Computed values

When ScRhPtSn [I-4m2] is calculated with GGA-PBEsol, the lowest zone-center optical phonon frequency (negative if imaginary) is 98.99 cm^-1. When a neutral Ca interstitial in CaAg2SnS4 [I-42m] (32-atom cell, from the pure elements) is calculated with AM05 (remark: doubtful: it includes the strain energy of another functional's geometry), the ΔEf is -1.93 eV.